First-principles data

Crystal	Case	Functional	Remark	Energy relative to the adsorbed state H* [eV]
H absorbed interstitially below the ferromagnetic Ni(111) surface	the most weakly bound atom of an adsorbed layer of 14.7 H atoms/nm² (7 per cell), with the others left on the surface, most stable site 2.15 to 4.3 Å deep	r²SCAN+rVV10 on rescaled rev-vdW-DF2 geometries	the same calculation in rev-vdW-DF2 missed its lab check on pure metals	0.73